Simulation summary

Task: estimate the r2SCAN+rVV10 with HSE06 band edges result for Fm-3m Ar(111) on P63/mmc MoSe2(0001).
Answer: valence offset (film less substrate) -5.61 eV and conduction offset (film less substrate) 3.40 eV

Q: What does r2SCAN+rVV10 with HSE06 band edges give for F-43m AlP(110) on P63/mmc WSe2(0001)?
A: The valence offset (film less substrate) is -1.30 eV and the conduction offset (film less substrate) is -0.451 eV.